Ag2AuGeSe4 (I-4)
functional: r2SCAN+rVV10
formation energy: -0.1 eV per atom

vacancy-ordered double perovskite Cs2HfBr6
functional: r2SCAN+rVV10
formation energy: -1.9 eV per atom
experimental value: formation enthalpy = -1793 kJ/mol (298 K)

Pb3MgBr8 (R-3m)
functional: r2SCAN+rVV10
formation energy: -1.2 eV per atom

CuScCl4 (C2/c)
functional: r2SCAN+rVV10
formation energy: -1.8 eV per atom

HoIrIn (P-62m)
functional: DFT (r2SCAN)
formation energy: -0.8 eV per atom

Cr2RuRh (Cm)
functional: DFT (r2SCAN)
formation energy: 0.0 eV per atom

La21Fe8Sn7C12 (Fm-3m)
functional: DFT (r2SCAN)
formation energy: -0.5 eV per atom

C16H18O4 (P2_1/c)
functional: r2SCAN+rVV10
formation energy: -0.2 eV per atom